V2SiO5 (space group Fddd)
functional: r2SCAN+U
highest phonon frequency: 1066 cm-1
highest longitudinal phonon frequency at gamma: 1042 cm-1
mean phonon frequency: 452 cm-1
Debye temperature of the mean phonon frequency: 867 K
widest phonon gap: 246 cm-1
zero point energy: 84.0 meV/atom

AsOF (space group Cc)
functional: r2SCAN+rVV10
highest phonon frequency: 842 cm-1
highest longitudinal phonon frequency at gamma: 842 cm-1
mean phonon frequency: 318 cm-1
Debye temperature of the mean phonon frequency: 610 K
widest phonon gap: 105 cm-1
zero point energy: 59.1 meV/atom

MnSeS (space group R3m)
functional: r2SCAN+rVV10
remark: may be too low, without LO-TO splitting
highest phonon frequency: 363 cm-1

Zn3Ru (space group I4/mmm)
functional: DFT-r2SCAN
highest phonon frequency: 259 cm-1
mean phonon frequency: 161 cm-1
Debye temperature of the mean phonon frequency: 309 K
widest phonon gap: 0 cm-1
zero point energy: 30.0 meV/atom
isochoric specific heat at 298 K: 0.318 J/(g K)

V3MnS8 (space group P63mc)
functional: DFT-r2SCAN
remark: may be too low, without LO-TO splitting
highest phonon frequency: 424 cm-1

V2P (space group Pnma)
functional: DFT-r2SCAN
highest phonon frequency: 508 cm-1
mean phonon frequency: 278 cm-1
Debye temperature of the mean phonon frequency: 534 K
widest phonon gap: 20 cm-1
zero point energy: 51.8 meV/atom
isochoric specific heat at 298 K: 0.479 J/(g K)

K2NaCuF6 (space group Fm-3m)
functional: DFT-r2SCAN
highest phonon frequency: 556 cm-1
highest longitudinal phonon frequency at gamma: 553 cm-1
mean phonon frequency: 236 cm-1
Debye temperature of the mean phonon frequency: 453 K
widest phonon gap: 96 cm-1
zero point energy: 43.9 meV/atom

BaBi(SeO3)2Cl (space group Cmc21)
functional: DFT-r2SCAN
highest phonon frequency: 826 cm-1
highest longitudinal phonon frequency at gamma: 826 cm-1

SrTi2O5 (space group C2)
functional: DFT-r2SCAN
highest phonon frequency: 879 cm-1
highest longitudinal phonon frequency at gamma: 878 cm-1
mean phonon frequency: 360 cm-1
Debye temperature of the mean phonon frequency: 691 K
widest phonon gap: 0 cm-1
zero point energy: 66.9 meV/atom

InZnON (space group Pca21)
functional: DFT-r2SCAN
highest phonon frequency: 624 cm-1
highest longitudinal phonon frequency at gamma: 616 cm-1
mean phonon frequency: 321 cm-1
Debye temperature of the mean phonon frequency: 615 K
widest phonon gap: 89 cm-1
zero point energy: 59.6 meV/atom

half-Heusler NiHoSb
functional: DFT-r2SCAN
highest phonon frequency: 192 cm-1
highest longitudinal phonon frequency at gamma: 191 cm-1
mean phonon frequency: 140 cm-1
Debye temperature of the mean phonon frequency: 269 K
widest phonon gap: 0 cm-1
zero point energy: 26.0 meV/atom

Ba2P2S6 (space group P21/c)
functional: r2SCAN+rVV10
highest phonon frequency: 623 cm-1
highest longitudinal phonon frequency at gamma: 623 cm-1
mean phonon frequency: 241 cm-1
Debye temperature of the mean phonon frequency: 463 K
widest phonon gap: 109 cm-1
zero point energy: 44.9 meV/atom

MnCs2P2O7 (space group Pnma)
functional: r2SCAN+U
highest phonon frequency: 1208 cm-1
highest longitudinal phonon frequency at gamma: 1208 cm-1
mean phonon frequency: 417 cm-1
Debye temperature of the mean phonon frequency: 799 K
widest phonon gap: 113 cm-1
zero point energy: 77.5 meV/atom

Ba2UO10P2 (space group P-1)
functional: DFT-r2SCAN
highest phonon frequency: 1165 cm-1
highest longitudinal phonon frequency at gamma: 1165 cm-1
mean phonon frequency: 418 cm-1
Debye temperature of the mean phonon frequency: 802 K
widest phonon gap: 170 cm-1
zero point energy: 77.8 meV/atom

NaC4N3 (space group P-1)
functional: DFT-r2SCAN
highest phonon frequency: 2305 cm-1
highest longitudinal phonon frequency at gamma: 2305 cm-1
mean phonon frequency: 625 cm-1
Debye temperature of the mean phonon frequency: 1199 K
widest phonon gap: 924 cm-1
zero point energy: 116.2 meV/atom

Ag3SbSe4 (space group Pmn21)
functional: r2SCAN+rVV10
highest phonon frequency: 250 cm-1
highest longitudinal phonon frequency at gamma: 249 cm-1
mean phonon frequency: 113 cm-1
Debye temperature of the mean phonon frequency: 216 K
widest phonon gap: 35 cm-1
zero point energy: 21.0 meV/atom

Ca3Ga2Si3O12 (space group Ia-3d)
functional: DFT-r2SCAN
highest phonon frequency: 999 cm-1
mean phonon frequency: 448 cm-1
Debye temperature of the mean phonon frequency: 860 K
widest phonon gap: 183 cm-1
zero point energy: 83.3 meV/atom
isochoric specific heat at 298 K: 0.638 J/(g K)

NiMnO3H (space group Cmc21)
functional: r2SCAN+U
highest phonon frequency: 3039 cm-1
highest longitudinal phonon frequency at gamma: 3039 cm-1
mean phonon frequency: 590 cm-1
Debye temperature of the mean phonon frequency: 1132 K
widest phonon gap: 1715 cm-1
zero point energy: 109.7 meV/atom

Bi2EuO4I (space group P4/mmm)
functional: DFT-r2SCAN
highest phonon frequency: 548 cm-1
mean phonon frequency: 238 cm-1
Debye temperature of the mean phonon frequency: 456 K
widest phonon gap: 25 cm-1
zero point energy: 44.2 meV/atom
isochoric specific heat at 298 K: 0.228 J/(g K)

ReIn6O12 (space group R-3)
functional: DFT-r2SCAN
highest phonon frequency: 782 cm-1
mean phonon frequency: 328 cm-1
Debye temperature of the mean phonon frequency: 630 K
widest phonon gap: 72 cm-1
zero point energy: 61.1 meV/atom
isochoric specific heat at 298 K: 0.351 J/(g K)

Ca2CuRh3O8 (space group Cm)
functional: DFT-r2SCAN
remark: may be too low, without LO-TO splitting
highest phonon frequency: 624 cm-1

AcOCl (space group P4/nmm)
functional: DFT-r2SCAN
highest phonon frequency: 513 cm-1
highest longitudinal phonon frequency at gamma: 512 cm-1
mean phonon frequency: 206 cm-1
Debye temperature of the mean phonon frequency: 395 K
widest phonon gap: 70 cm-1
zero point energy: 38.3 meV/atom

C2H10N2O12S4Zn3 (space group C2/c)
functional: r2SCAN+rVV10
highest phonon frequency: 3339 cm-1
highest longitudinal phonon frequency at gamma: 3339 cm-1
mean phonon frequency: 870 cm-1
Debye temperature of the mean phonon frequency: 1669 K
widest phonon gap: 1410 cm-1
zero point energy: 161.8 meV/atom

TbNaO2 (space group I41/amd)
functional: DFT-r2SCAN
highest phonon frequency: 582 cm-1
highest longitudinal phonon frequency at gamma: 578 cm-1
mean phonon frequency: 278 cm-1
Debye temperature of the mean phonon frequency: 534 K
widest phonon gap: 0 cm-1
zero point energy: 51.7 meV/atom

Ag2SiF6 (silver fluorosilicate) (space group C2/m)
functional: DFT-r2SCAN
highest phonon frequency: 793 cm-1
highest longitudinal phonon frequency at gamma: 793 cm-1
mean phonon frequency: 305 cm-1
Debye temperature of the mean phonon frequency: 584 K
widest phonon gap: 146 cm-1
zero point energy: 56.6 meV/atom

Ni2AgTeO6 (space group P1)
functional: r2SCAN+U
remark: may be too low, without LO-TO splitting
highest phonon frequency: 682 cm-1

CdZn4Te5 (space group P3m1)
functional: r2SCAN+rVV10
highest phonon frequency: 205 cm-1
highest longitudinal phonon frequency at gamma: 205 cm-1
mean phonon frequency: 122 cm-1
Debye temperature of the mean phonon frequency: 234 K
widest phonon gap: 8 cm-1
zero point energy: 22.6 meV/atom
expt.: Cd0.2Zn0.8Te (alloy, F-43m): zone-centre LO phonon 154 cm⁻¹ (single crystal, 293 K, gap mode of Cd, not main mode, IR reflectivity)

CuErS2 (space group Pnma)
functional: DFT-r2SCAN
highest phonon frequency: 372 cm-1
highest longitudinal phonon frequency at gamma: 372 cm-1
mean phonon frequency: 177 cm-1
Debye temperature of the mean phonon frequency: 339 K
widest phonon gap: 44 cm-1
zero point energy: 32.9 meV/atom

Ba3SrRhO6 (space group R-3c)
functional: DFT-r2SCAN
remark: may be too low, without LO-TO splitting
highest phonon frequency: 531 cm-1

ScSe3 (space group Cmcm)
functional: r2SCAN+rVV10
highest phonon frequency: 251 cm-1
mean phonon frequency: 147 cm-1
Debye temperature of the mean phonon frequency: 282 K
widest phonon gap: 0 cm-1
zero point energy: 27.3 meV/atom
isochoric specific heat at 298 K: 0.338 J/(g K)

MoSmBa2O6 (space group P-1)
functional: r2SCAN+U
highest phonon frequency: 788 cm-1
mean phonon frequency: 270 cm-1
Debye temperature of the mean phonon frequency: 518 K
widest phonon gap: 67 cm-1
zero point energy: 50.2 meV/atom
isochoric specific heat at 298 K: 0.340 J/(g K)

Gd4Ga2O9 (space group P21/c)
functional: DFT-r2SCAN
highest phonon frequency: 799 cm-1
mean phonon frequency: 318 cm-1
Debye temperature of the mean phonon frequency: 609 K
widest phonon gap: 58 cm-1
zero point energy: 59.1 meV/atom
isochoric specific heat at 298 K: 0.328 J/(g K)